DFT results

## aqueous-phase [Ru(C2H3N3)2(OH)(H2O)3]2+, octahedral, doublet, ligand bound by 2 ring N, protonated at ring N ×2; ligand, in any protonation state: 1,2,4-triazole
B3LYP-D4/C-PCM with 12 explicit outer waters results
Ru–N(ligand ring) bond length (mean): 2.029 Å
Ru–O(H) bond length (avg.): 1.945 Å
average Ru–O distance to the coordinated water molecules: 2.120 Å
number of H-bonds donated to outer-shell waters: 7
count of accepted hydrogen bonds from outer-sphere water: 4